Simulation summary

1. SnHgSe2, sheet: r²SCAN+D3(BJ) (remark: doubtful) ionization potential (IP) 4.9 eV
2. AlGaSeS, 2D sheet, 2L, θ = 180°, Se atop Se: rVV10 (remark: doubtful) ionization potential (IP) 5.2 eV
3. silicon(IV) sulfide, 2D sheet, 2L, θ = 180°, S atop S: PBEsol+D3(BJ) ionization potential (IP) 6.3 eV
4. SnGeTe2, 2D sheet, parallel bilayer, Sn-on-Te stacking: mTASK (remark: doubtful) ionization potential (IP) 4.6 eV